Calculated properties

cotunnite-type H2Mg
functional: HSE06
calculated band gap: 2.88 eV

LiNa2S3 in Cm
functional: evGW@r2SCAN
calculated smallest direct gap: 4.673 eV

InMo3 in P4/mmm, in the Ta3In lattice
functional: HSE06
density of states within about 0.2 eV of the Fermi level: 0.482 states/eV per atom
mean Fermi velocity: 5.386 10⁵ m/s

AgNO3 in R-3c
functional: vdW-DF3-opt1
density of states within about 0.2 eV of the Fermi level: 1.054 states/eV per atom

In2LiSbTe2 in I-4m2
functional: HSE06
energy of formation: -0.58 eV per atom

Cd3In3P3S2Se in Cm
functional: HISS
mean electron mass: 0.13 electron masses

Cl4I2InNa3 in P-1, biaxial ε∥ = +3%, (001) plane
functional: PBEsol
volume: 30.1 Å³ per atom

CCsP in R3m
functional: PBEsol+D3(BJ)
mean electron mass: 1.21 electron masses